According to ωB97M-V//ωB97X-D3(BJ), the gas-phase dissociative electron attachment e⁻ + GaCl3(py) → GaCl2(py) + Cl⁻ (py: pyridine) (remark: not checked against measurements) has a thermodynamic threshold (T = 0 K) of 0.91 eV. At the PBE0-D3(BJ)//ωB97X-D3(BJ) level, the electron-attachment-induced fragmentation of vapor-phase InBr2I into InBrI⁻ and neutral Br (remark: not checked against measurements) shows a thermodynamic threshold (T = 0 K) of -0.11 eV. At the PBE0-D3(BJ)//ωB97X-D3(BJ) level, the gas-phase dissociative electron attachment e⁻ + WMe → W⁻ + CH3 (remark: not checked against measurements) shows a thermodynamic threshold (T = 0 K) of 1.89 eV. According to CCSD(T)//ωB97X-D3(BJ), the polar dissociation of an isolated RhBr(CO)2 molecule to RhBr(CO)⁻ and CO⁺ by electron impact (remark: not checked against measurements) has a thermodynamic threshold (T = 0 K) of 12.95 eV. At the r²SCAN-D4//ωB97X-D3(BJ) level, the gas-phase dissociative electron attachment e⁻ + BCl3(OMe2) → BCl2(OMe2) + Cl⁻ (remark: not checked against measurements) shows a thermodynamic threshold (T = 0 K) of 1.17 eV. According to r²SCAN-D4//ωB97X-D3(BJ), the gas-phase dissociative ionization e⁻ + HfCl(NMe2)2 → Hf(NMe2)2 + Cl⁺ + 2 e⁻ (remark: not checked against measurements) has a thermodynamic threshold (T = 0 K) of 18.63 eV. At the ωB97M-V//ωB97X-D3(BJ) level, the polar dissociation of an isolated CF3OCH3 molecule to CH3OCF2⁺ and F⁻ by electron impact (parent molecule: methyl trifluoromethyl ether) (remark: not checked against measurements) shows a thermodynamic threshold (T = 0 K) of 9.28 eV. According to B2GP-PLYP-D3(BJ)//ωB97X-D3(BJ), the polar dissociation of an isolated MnH(CO)2 molecule to MnH(CO)⁻ and CO⁺ by electron impact (remark: not checked against measurements; a ground state's spin is unsure; spin-contaminated) has a thermodynamic threshold (T = 0 K) of 14.13 eV. According to ωB97M-V//ωB97X-D3(BJ), the gas-phase dissociative ionization e⁻ + TaCl(OH) → Ta(OH) + Cl⁺ + 2 e⁻ (remark: not checked against measurements; a ground state's spin is unsure) has a thermodynamic threshold (T = 0 K) of 18.01 eV. At the r²SCAN-D4//ωB97X-D3(BJ) level, the gas-phase dissociative electron attachment e⁻ + Sb(OH)2 → Sb(OH)⁻ + OH (remark: not checked against measurements) shows a thermodynamic threshold (T = 0 K) of 2.31 eV. According to B2GP-PLYP-D3(BJ)//ωB97X-D3(BJ), the gas-phase dissociative electron attachment e⁻ + WCl5(AsH3) → WCl4(AsH3)⁻ + Cl (remark: not checked against measurements) has a thermodynamic threshold (T = 0 K) of 0.71 eV. According to ωB97M-V//ωB97X-D3(BJ), OH⁻ formation from gaseous Ge(OH)3 by electron-induced ion-pair dissociation, leaving Ge(OH)2⁺ (remark: not checked against measurements) has a thermodynamic threshold (T = 0 K) of 10.00 eV. According to PBE0-D3(BJ)//ωB97X-D3(BJ), the gas-phase dissociative ionization e⁻ + SiH2Et → SiH2 + C2H5⁺ + 2 e⁻ (remark: not checked against measurements) has a thermodynamic threshold (T = 0 K) of 10.89 eV. At the PBE0-D3(BJ)//ωB97X-D3(BJ) level, gas-phase negative ion formation via e⁻ + C2Cl4 → CCl2CCl + Cl⁻ (parent molecule: tetrachloroethylene) (remark: not checked against measurements) shows a thermodynamic threshold (T = 0 K) of 0.25 eV. At the CCSD(T)//ωB97X-D3(BJ) level, the gas-phase dissociative ionization e⁻ + TeH(NEtMe) → TeH⁺ + NEtMe + 2 e⁻ (remark: not checked against measurements) shows a thermodynamic threshold (T = 0 K) of 10.69 eV. According to PBE0-D3(BJ)//ωB97X-D3(BJ), the gas-phase dissociative ionization e⁻ + FeF(CO)4 → FeF(CO)3⁺ + CO + 2 e⁻ (remark: not checked against measurements) has a thermodynamic threshold (T = 0 K) of 8.43 eV.